First-principles data

Formula  Symmetry  Functional  Theoretical energy gap [eV]
Ba2PdPt  P21/m, No. 11  r²SCAN  0.00
YAgS2  Pnma, No. 62  HSE06  1.79
K6VBr8  Fm-3m  HSE06  3.93
Ba2ThTiS6  C2/m, No. 12  HSE06  1.70
Pd14SnSb  P4/mmm, No. 123  r²SCAN  0.00
Ba3CdTi2O8  P-3m1, No. 164  HSE06  5.55
alpha-SrCr2O4  -  HSE06  4.56
Rb2KCrF6  I4/m, No. 87  HSE06  5.84